Computed values

crystal  space group  case  method  remark  result
CaO4W  I4_1/a  (0 0 1) slab  r²SCAN+U  -  EA (semi-local DFT) 3.23 eV; semilocal ionisation potential IP = E_vac − E_V 7.91 eV
AsLu12O28Sb3  C2/m  -  r²SCANh  -  atomic volume 12.3 Å3/atom
As4CdIn4Se  Pmn2_1  -  r2SCAN meta-GGA  -  ΔE_f -0.46 eV atom⁻¹
AgO6TaW  R3  (11-20) slab  band alignment in G0W0 (on r²SCAN's bands)  a learned potential puts a cut that couldn't be used 0.31 J/m² lower  G₀W₀ ionisation potential (IP) 8.75 eV; EA (G0W0, most stable surface) 5.45 eV